Calculated properties

F2La5O4Se2 [R-3m, rhombohedral] by r2SCAN -> formation energy -3.6 eV/atom
TiMnCo [Imma] by r2SCAN -> formation energy -0.3 eV/atom